| Formula | Symmetry | Functional | V/N [Å³/atom] |
|---|---|---|---|
| V4FePt5 | P4/mmm | DFT (r2SCAN) | 14 |